Formula & Symmetry & Case & Functional & Remark & Electron affinity [eV] \\
\hline
monoclinic ordered WS₁.₅Se₀.₅ & No. 6 & atomically thin sheet, 2L & LDA & doubtful & 3.96 \\
trigonal Al1 N3 Sc1 Y1(11-20) slab & No. 156 & 8.0 Å thick film & GGA-PBEsol & - & 2.52 \\